First-principles data

Formula; Space group; Method; Remark; top zone-centre optical mode [cm^-1]
InCl2I; C2/m; HSE06+D3; without LO-TO splitting; 365